First-principles data

According to r²SCAN, rhombohedral LiNbO3 in R3c has a κ_lat along the a axis at 300 K from the phonon Boltzmann equation in r2SCAN of 4.09 W m⁻¹ K⁻¹, a BTE-calculated b-direction phonon thermal conductivity κ_ph at 300 K in r2SCAN of 4.09 W m⁻¹ K⁻¹, a κ_L along c at 300 K (r2SCAN-BTE) of 5.54 W m⁻¹ K⁻¹, a phonon mean free path at 50% cumulative lattice thermal conductivity at 300 K (BTE, r2SCAN) of 14.1 nm, a r2SCAN-BTE orientationally averaged lattice thermal conductivity at 300 K in the isotopically pure limit of 4.59 W m⁻¹ K⁻¹ and a four-phonon (4ph) share of scattering among the phonons responsible for heat transport at 300 K from the Peierls–Boltzmann equation in r2SCAN of 7.0 %. Experiment gives it a thermal conductivity of 4.5 W/(m K) (single crystal, in the basal plane, 300 K) and a thermal conductivity of 4.4 W/(m K) (single crystal, along c, 300 K).
According to r²SCAN, orthorhombic Ca2SiO4 in Imma has a κ_lat along the a axis at 300 K from the phonon Boltzmann equation in r2SCAN of 7.83 W m⁻¹ K⁻¹, a BTE-calculated b-direction phonon thermal conductivity κ_ph at 300 K in r2SCAN of 5.19 W m⁻¹ K⁻¹, a κ_L along c at 300 K (r2SCAN-BTE) of 5.77 W m⁻¹ K⁻¹, a phonon mean free path at 50% cumulative lattice thermal conductivity at 300 K (BTE, r2SCAN) of 35.0 nm, a r2SCAN-BTE orientationally averaged lattice thermal conductivity at 300 K in the isotopically pure limit of 6.30 W m⁻¹ K⁻¹ and a four-phonon (4ph) share of scattering among the phonons responsible for heat transport at 300 K from the Peierls–Boltzmann equation in r2SCAN of 4.7 %.
According to r2SCAN+rVV10, monoclinic CsTeSe3 in P2_1/c has a κ_lat along the a axis at 300 K from the phonon Boltzmann equation in r2SCAN of 0.58 W m⁻¹ K⁻¹, a BTE-calculated b-direction phonon thermal conductivity κ_ph at 300 K in r2SCAN of 0.57 W m⁻¹ K⁻¹, a κ_L along c at 300 K (r2SCAN-BTE) of 0.47 W m⁻¹ K⁻¹, a phonon mean free path at 50% cumulative lattice thermal conductivity at 300 K (BTE, r2SCAN) of 13.6 nm, a r2SCAN-BTE orientationally averaged lattice thermal conductivity at 300 K in the isotopically pure limit of 0.55 W m⁻¹ K⁻¹ and a four-phonon (4ph) share of scattering among the phonons responsible for heat transport at 300 K from the Peierls–Boltzmann equation in r2SCAN of 8.7 %.
At the r2SCAN+rVV10 level, orthorhombic CuNiSbS3 in P2_12_12_1 shows a κ_lat along the a axis at 300 K from the phonon Boltzmann equation in r2SCAN of 2.25 W m⁻¹ K⁻¹, a BTE-calculated b-direction phonon thermal conductivity κ_ph at 300 K in r2SCAN of 3.72 W m⁻¹ K⁻¹, a κ_L along c at 300 K (r2SCAN-BTE) of 2.22 W m⁻¹ K⁻¹, a phonon mean free path at 50% cumulative lattice thermal conductivity at 300 K (BTE, r2SCAN) of 71.5 nm, a r2SCAN-BTE orientationally averaged lattice thermal conductivity at 300 K in the isotopically pure limit of 2.76 W m⁻¹ K⁻¹ and a four-phonon (4ph) share of scattering among the phonons responsible for heat transport at 300 K from the Peierls–Boltzmann equation in r2SCAN of 10.4 %.
According to r²SCAN, cubic WFeSi in F-43m has a κ_lat along the a axis at 300 K from the phonon Boltzmann equation in r2SCAN of 37.99 W m⁻¹ K⁻¹, a BTE-calculated b-direction phonon thermal conductivity κ_ph at 300 K in r2SCAN of 37.99 W m⁻¹ K⁻¹, a κ_L along c at 300 K (r2SCAN-BTE) of 37.99 W m⁻¹ K⁻¹, a phonon mean free path at 50% cumulative lattice thermal conductivity at 300 K (BTE, r2SCAN) of 155.6 nm, a r2SCAN-BTE orientationally averaged lattice thermal conductivity at 300 K in the isotopically pure limit of 39.11 W m⁻¹ K⁻¹ and a four-phonon (4ph) share of scattering among the phonons responsible for heat transport at 300 K from the Peierls–Boltzmann equation in r2SCAN of 1.5 %.
According to r²SCAN, trirutile ZnTa2O6 has a κ_lat along the a axis at 300 K from the phonon Boltzmann equation in r2SCAN of 4.67 W m⁻¹ K⁻¹, a BTE-calculated b-direction phonon thermal conductivity κ_ph at 300 K in r2SCAN of 4.67 W m⁻¹ K⁻¹, a κ_L along c at 300 K (r2SCAN-BTE) of 4.07 W m⁻¹ K⁻¹, a phonon mean free path at 50% cumulative lattice thermal conductivity at 300 K (BTE, r2SCAN) of 12.0 nm, a r2SCAN-BTE orientationally averaged lattice thermal conductivity at 300 K in the isotopically pure limit of 4.49 W m⁻¹ K⁻¹ and a four-phonon (4ph) share of scattering among the phonons responsible for heat transport at 300 K from the Peierls–Boltzmann equation in r2SCAN of 13.5 %.
According to r2SCAN+rVV10, wurtzite CdS in P6_3mc has a κ_lat along the a axis at 300 K from the phonon Boltzmann equation in r2SCAN of 10.03 W m⁻¹ K⁻¹, a BTE-calculated b-direction phonon thermal conductivity κ_ph at 300 K in r2SCAN of 10.03 W m⁻¹ K⁻¹, a κ_L along c at 300 K (r2SCAN-BTE) of 10.83 W m⁻¹ K⁻¹, a phonon mean free path at 50% cumulative lattice thermal conductivity at 300 K (BTE, r2SCAN) of 80.2 nm, a r2SCAN-BTE orientationally averaged lattice thermal conductivity at 300 K in the isotopically pure limit of 10.72 W m⁻¹ K⁻¹ and a four-phonon (4ph) share of scattering among the phonons responsible for heat transport at 300 K from the Peierls–Boltzmann equation in r2SCAN of 39.3 %. Experimentally, it has a thermal conductivity of 14 W/(m K) (greenockite, in the basal plane) and a thermal conductivity of 0.2 W/(cm K), or 20 W/(m K) (wurtzite, along c).
At the r2SCAN+rVV10 level, monoclinic Mg2CdTe3 in Cc shows a κ_lat along the a axis at 300 K from the phonon Boltzmann equation in r2SCAN of 4.76 W m⁻¹ K⁻¹, a BTE-calculated b-direction phonon thermal conductivity κ_ph at 300 K in r2SCAN of 4.12 W m⁻¹ K⁻¹, a κ_L along c at 300 K (r2SCAN-BTE) of 4.76 W m⁻¹ K⁻¹, a phonon mean free path at 50% cumulative lattice thermal conductivity at 300 K (BTE, r2SCAN) of 155.1 nm, a r2SCAN-BTE orientationally averaged lattice thermal conductivity at 300 K in the isotopically pure limit of 4.54 W m⁻¹ K⁻¹ and a four-phonon (4ph) share of scattering among the phonons responsible for heat transport at 300 K from the Peierls–Boltzmann equation in r2SCAN of 18.0 %.
At the r²SCAN level, cubic Ga8BiAs7 in F-43m shows a κ_lat along the a axis at 300 K from the phonon Boltzmann equation in r2SCAN of 18.41 W m⁻¹ K⁻¹, a BTE-calculated b-direction phonon thermal conductivity κ_ph at 300 K in r2SCAN of 18.41 W m⁻¹ K⁻¹, a κ_L along c at 300 K (r2SCAN-BTE) of 18.41 W m⁻¹ K⁻¹, a phonon mean free path at 50% cumulative lattice thermal conductivity at 300 K (BTE, r2SCAN) of 112.7 nm, a r2SCAN-BTE orientationally averaged lattice thermal conductivity at 300 K in the isotopically pure limit of 18.65 W m⁻¹ K⁻¹ and a Γ_4ph/Γ_total of heat-carrying phonons (r2SCAN, 300 K) of 9.4 %.
According to r2SCAN+rVV10, monoclinic In3AsS3 in Cm has a κ_lat along the a axis at 300 K from the phonon Boltzmann equation in r2SCAN of 2.28 W m⁻¹ K⁻¹, a BTE-calculated b-direction phonon thermal conductivity κ_ph at 300 K in r2SCAN of 3.72 W m⁻¹ K⁻¹, a κ_L along c at 300 K (r2SCAN-BTE) of 1.63 W m⁻¹ K⁻¹, a phonon mean free path at 50% cumulative lattice thermal conductivity at 300 K (BTE, r2SCAN) of 28.7 nm, a r2SCAN-BTE orientationally averaged lattice thermal conductivity at 300 K in the isotopically pure limit of 2.48 W m⁻¹ K⁻¹ and a four-phonon (4ph) share of scattering among the phonons responsible for heat transport at 300 K from the Peierls–Boltzmann equation in r2SCAN of 35.0 %.
According to r²SCAN, BaTa2O6 in Pbam has a κ_lat along the a axis at 300 K from the phonon Boltzmann equation in r2SCAN of 2.81 W m⁻¹ K⁻¹, a BTE-calculated b-direction phonon thermal conductivity κ_ph at 300 K in r2SCAN of 2.22 W m⁻¹ K⁻¹, a κ_L along c at 300 K (r2SCAN-BTE) of 9.11 W m⁻¹ K⁻¹, a phonon mean free path at 50% cumulative lattice thermal conductivity at 300 K (BTE, r2SCAN) of 8.2 nm, a r2SCAN-BTE orientationally averaged lattice thermal conductivity at 300 K in the isotopically pure limit of 4.73 W m⁻¹ K⁻¹ and a four-phonon (4ph) share of scattering among the phonons responsible for heat transport at 300 K from the Peierls–Boltzmann equation in r2SCAN of 5.9 %.
At the r²SCAN level, rhombohedral CaAl2Sb2O7 in R32 shows a κ_lat along the a axis at 300 K from the phonon Boltzmann equation in r2SCAN of 5.52 W m⁻¹ K⁻¹, a BTE-calculated b-direction phonon thermal conductivity κ_ph at 300 K in r2SCAN of 5.52 W m⁻¹ K⁻¹, a κ_L along c at 300 K (r2SCAN-BTE) of 4.06 W m⁻¹ K⁻¹, a phonon mean free path at 50% cumulative lattice thermal conductivity at 300 K (BTE, r2SCAN) of 33.4 nm, a r2SCAN-BTE orientationally averaged lattice thermal conductivity at 300 K in the isotopically pure limit of 5.05 W m⁻¹ K⁻¹ and a four-phonon (4ph) share of scattering among the phonons responsible for heat transport at 300 K from the Peierls–Boltzmann equation in r2SCAN of 7.8 %.
According to r²SCAN, Cu4TiTe4 in I-42m has a κ_lat along the a axis at 300 K from the phonon Boltzmann equation in r2SCAN of 3.98 W m⁻¹ K⁻¹, a BTE-calculated b-direction phonon thermal conductivity κ_ph at 300 K in r2SCAN of 3.98 W m⁻¹ K⁻¹, a κ_L along c at 300 K (r2SCAN-BTE) of 3.40 W m⁻¹ K⁻¹, a phonon mean free path at 50% cumulative lattice thermal conductivity at 300 K (BTE, r2SCAN) of 82.6 nm, a r2SCAN-BTE orientationally averaged lattice thermal conductivity at 300 K in the isotopically pure limit of 3.82 W m⁻¹ K⁻¹ and a four-phonon (4ph) share of scattering among the phonons responsible for heat transport at 300 K from the Peierls–Boltzmann equation in r2SCAN of 10.2 %.
According to r²SCAN, trigonal PbSiTeO6 in P312 has a κ_lat along the a axis at 300 K from the phonon Boltzmann equation in r2SCAN of 6.98 W m⁻¹ K⁻¹, a BTE-calculated b-direction phonon thermal conductivity κ_ph at 300 K in r2SCAN of 6.98 W m⁻¹ K⁻¹, a κ_L along c at 300 K (r2SCAN-BTE) of 2.64 W m⁻¹ K⁻¹, a phonon mean free path at 50% cumulative lattice thermal conductivity at 300 K (BTE, r2SCAN) of 13.2 nm, a r2SCAN-BTE orientationally averaged lattice thermal conductivity at 300 K in the isotopically pure limit of 5.60 W m⁻¹ K⁻¹ and a four-phonon (4ph) share of scattering among the phonons responsible for heat transport at 300 K from the Peierls–Boltzmann equation in r2SCAN of 13.6 %.
According to r²SCAN, tetragonal BeAl2S4 in I-42m has a κ_lat along the a axis at 300 K from the phonon Boltzmann equation in r2SCAN of 26.93 W m⁻¹ K⁻¹, a BTE-calculated b-direction phonon thermal conductivity κ_ph at 300 K in r2SCAN of 26.93 W m⁻¹ K⁻¹, a κ_L along c at 300 K (r2SCAN-BTE) of 28.43 W m⁻¹ K⁻¹, a phonon mean free path at 50% cumulative lattice thermal conductivity at 300 K (BTE, r2SCAN) of 129.9 nm, a r2SCAN-BTE orientationally averaged lattice thermal conductivity at 300 K in the isotopically pure limit of 27.79 W m⁻¹ K⁻¹ and a four-phonon (4ph) share of scattering among the phonons responsible for heat transport at 300 K from the Peierls–Boltzmann equation in r2SCAN of 4.7 %.
According to r²SCAN, Sr2GaTaO6 in I4/m has a κ_lat along the a axis at 300 K from the phonon Boltzmann equation in r2SCAN of 4.16 W m⁻¹ K⁻¹, a BTE-calculated b-direction phonon thermal conductivity κ_ph at 300 K in r2SCAN of 4.16 W m⁻¹ K⁻¹, a κ_L along c at 300 K (r2SCAN-BTE) of 5.02 W m⁻¹ K⁻¹, a phonon mean free path at 50% cumulative lattice thermal conductivity at 300 K (BTE, r2SCAN) of 3.2 nm, a r2SCAN-BTE orientationally averaged lattice thermal conductivity at 300 K in the isotopically pure limit of 4.45 W m⁻¹ K⁻¹ and a four-phonon (4ph) share of scattering among the phonons responsible for heat transport at 300 K from the Peierls–Boltzmann equation in r2SCAN of 14.8 %.